Task: estimate the r2SCAN+U result for trigonal CaMnSbO6 in #163.
Answer: occupation n_2p per O atom 5.0 and mean energy of the filled oxygen 2p states measured from the Fermi level -2.21 eV

Q: What does r2SCAN+rVV10 give for monoclinic Cs3EuP2S8 in #4?
A: The occupation n_5p per Cs atom is 6.0, the mean energy of the filled cesium 5p states measured from the Fermi level is -7.58 eV, the occupation n_5d per Eu atom is 1.7, the occupation n_4f per Eu atom is 6.5, the mean energy of the filled europium 4f states measured from the Fermi level is -0.90 eV and the occupation n_3p per P atom is 2.8.

Q: What does r2SCAN+rVV10 give for KOsP in P4/nmm?
A: The occupation n_3p per K atom is 6.0, the mean energy of the filled potassium 3p states measured from the Fermi level is -15.36 eV, the occupation n_5d per Os atom is 7.2, the mean energy of the filled osmium 5d states measured from the Fermi level is -2.97 eV, the occupation n_3p per P atom is 3.6 and the mean energy of the filled phosphorus 3p states measured from the Fermi level is -4.49 eV.

Q: What does r²SCAN give for Ir2MoGa in P4/mmm?
A: The occupation n_4p per Ga atom is 2.3 and the mean energy of the filled gallium 4p states measured from the Fermi level is -5.39 eV.

Task: estimate the r2SCAN+rVV10 result for monoclinic C14H18BrNOS in #4.
Answer: occupation n_2p per C atom 2.9, DOS-weighted average of E − E_VBM over occupied C 2p states -4.56 eV, occupation n_1s per H atom 0.7, DOS-weighted average of E − E_VBM over occupied H 1s states -5.23 eV, occupation n_2p per O atom 4.7 and DOS-weighted average of E − E_VBM over occupied O 2p states -3.25 eV

Task: estimate the r2SCAN+U+rVV10 result for C3H7MnNO6 in Pna21.
Answer: occupation n_2p per C atom 2.0, DOS-weighted average of E − E_VBM over occupied C 2p states -7.11 eV, occupation n_2p per O atom 4.8 and DOS-weighted average of E − E_VBM over occupied O 2p states -4.30 eV

Task: estimate the r²SCAN result for BaNi2In3 in Cmcm.
Answer: occupation n_5p per Ba atom 5.9, mean energy of the filled barium 5p states measured from the Fermi level -14.00 eV, occupation n_3d per Ni atom 8.9, mean energy of the filled nickel 3d states measured from the Fermi level -1.58 eV, occupation n_5s per In atom 1.2 and mean energy of the filled indium 5s states measured from the Fermi level -5.91 eV

Q: What does r²SCAN give for cubic Ba12Au6Al in #204?
A: The occupation n_5p per Ba atom is 6.0, the mean energy of the filled barium 5p states measured from the Fermi level is -14.41 eV, the occupation n_5d per Au atom is 9.8, the mean energy of the filled gold 5d states measured from the Fermi level is -4.67 eV, the occupation n_3p per Al atom is 3.5 and the mean energy of the filled aluminum 3p states measured from the Fermi level is -0.51 eV.